Calculated properties

Task: estimate the LAK result for Sb substituting for Te in Ba2OTe (space group P4/nmm) (12.5% Sb).
Answer: computed widest gap near the Fermi level 0.888 eV and computed gap between filled and empty levels 0.754 eV
In the lab, undoped Ba2OTe (P4/nmm) shows an optical gap of 3.0 eV (approximate value).

Q: What does SOGGA give for a Zn$_{\mathrm{Cd}}^{0}$ center (site 1 of 2) in Mg$_{3}$Cd$_{3}$Zn$_{2}$O$_{8}$ (space group Amm2) (32-atom cell)?
A: The computed widest gap near the Fermi level is 0.299 eV and the computed gap between filled and empty levels is 0.299 eV.